Within HSE06 with spin-orbit coupling, Bi₂Te₃ (dibismuth tritelluride) (space group R-3m) is found to have a ΔE_valley (VBM, HSE06) of 0.000 meV. Within r²SCAN with independent particles and r²SCAN+rVV10's gap, at long wavelengths, CsHgTeF (space group Cmc21) (gap: own, wavelength: 589, thickness: 500) is found to have a zero-frequency IPA refractive index n(0) of 2.57 and a Δn(ω→0) in the IPA of 0.877. AgP₆I (space group P-1) was studied in DFT (r2SCAN), where its E_f equals -0.1 eV/atom. LaAl3S6 (space group R3) was studied in DFT (r2SCAN), where its theoretical smallest valence-to-conduction band separation at the same k-point equals 2.66 eV. Within Boltzmann equation in PET-MAD, on a structure that the potential relaxed and DFT didn't, the potassium copper vanadium sulfide KCu₂VS₄ (space group Ama2) (temperature: 300) is found to have a Tr(κL)/3 at 300 K (BTE, ML interatomic potential) of 0.52 W/(m K), a MLIP-BTE lattice thermal conductivity κL in the best-conducting direction at 300 K of 0.85 W/(m K), a MLIP-BTE phonon thermal conductivity at 300 K, minimised over all directions of 0.33 W/(m K), a κph anisotropy ratio (max/min, 300 K, MLFF + BTE) of 2.59, a direction-averaged LTC in the isotopically pure limit at 300 K (MLP-based phonon BTE) of 0.52 W/(m K) and a MLIP-predicted mean relative line width of the phonon modes at 300 K from the Peierls-Boltzmann equation of 6.0 %. Within r²SCAN+rVV10, KMgCl₃ (potassium magnesium trichloride) (space group Pm-3m) is found to have a net magnetic moment μ of 0.0 μB/atom. K₂PdCl₄ (potassium palladium(II) chloride) (space group P4/mmm) was studied in DFT (r2SCAN), where its high-frequency dielectric constant ε∞ equals 2.74. Ba₂ZnTeO₆ (space group Fm-3m) was studied in r²SCAN+rVV10, where its mass per unit volume equals 7.00 g cm⁻³, its energy above the lowest-energy combination of other phases equals -59 meV per atom and its cohesive energy per atom equals 4.87 eV/atom. Within r²SCAN+U, the potassium nickel fluoride K₂NiF₅ (space group P4/mmm) is found to have a B0 of 30 GPa. Within DFT-PBE, the lanthanum palladium hydride LaPd₂H₇ (space group P4/mmm) is found to have an average volume per atom of 10 Å³/atom. Within DFT (r2SCAN), BiTcO4 (space group Cmcm) is found to have an E_f of -1.5 eV/atom. Within DFT-PBEsol, the Nb-Pt-Cd compound Nb₆PtCd (space group Pm-3) is found to have an ωln of 12.5 meV, a London magnetic penetration depth of the defect-free crystal of 91 nm, a clean-limit coherence length of 7 nm, a spread of SC gap Δ(k) over the FS of 33 % and a λ⟨ω²⟩ of 359 meV². NbOI2 (space group C2) (temperature: 300) was studied in Boltzmann equation in r²SCAN+D4, where its average κL at 300 K (BTE, r2SCAN) equals 10.04 W/(m K). SrCaIBr₃ (space group P2₁) was studied in r²SCAN, of the electrons alone, at long wavelengths, where its linear birefringence equals 0.021 and its real part of the refractive index equals 1.858. the barium hafnium telluride BaHfTe₄ (space group C2/m) was studied in r²SCAN+rVV10, where its E_f equals -1.1 eV/atom. the Re-Al compound ReAl₃ (space group Immm) was studied in DFT (r2SCAN), where its mass per unit volume equals 7.64 g cm⁻³, its energy above the lowest-energy combination of other phases equals 162 meV per atom, its cohesive energy per atom equals 4.79 eV/atom and its total DOS at the Fermi energy equals 0.39 per eV per atom. Within DFT (r2SCAN), the barium strontium silicide BaSrSi₄ (space group I-4m2) is found to have a planar-surface αs of 46 %, a Q_LSP (−ε′/ε″) at 555 nm of 0.03, a R at 555 nm of 40 %, a visible light transmittance of a film 10 nm thick of 42 %, a polarised reflectance contrast ΔR at 555 nm of 15 points and a middle principal plasma frequency normalised by the highest of 1. Within hybrid DFT (HSE06), CsAl(CO₃)₂ (space group R-3m) is found to have a net magnetic moment μ of 0.0 μB/atom. the strontium bismuth oxide SrBi₂O₆ (space group P-31m) was studied in DFT (r2SCAN), where its me* equals 0.43 m₀. Within a learned potential, at 300 K with vibrations, on a structure that the potential relaxed and DFT didn't, the Na-Tm-Hg-Pb compound Na₃TmHg₂Pb₂ (space group R3m) is found to have a MLIP atomic volume at 300 K with phonon contributions of 25.65 Å³/atom. Within hybrid DFT (HSE06), MgIn₂Se₄ (magnesium indium selenide) (space group R-3m) is found to have a theoretical bandgap of 1.3 eV. wurtzite InAs (space group P63mc) was studied in HSE06+D3, where its static k value equals 13. Measurements on InAs (zincblende, F-43m) find a static permittivity of 15.2 (298 K). tetragonal barium dioxide (gap: HSE06, wavelength: 589, thickness: 500) was studied in r²SCAN+rVV10 with independent particles and HSE06's gap, at long wavelengths, where its zero-frequency IPA refractive index n(0) equals 1.82 and its Δn(ω→0) in the IPA equals 0.141. Experiment gives it a refractive index of 1.85 (at 589 nm, greatest principal value). the calcium platinum titanium oxide Ca₂PtTiO₆ (space group P2₁/c) was studied in DFT (r2SCAN) (remark: without LO-TO splitting), where its highest-frequency Γ mode without LO–TO splitting equals 779 cm⁻¹.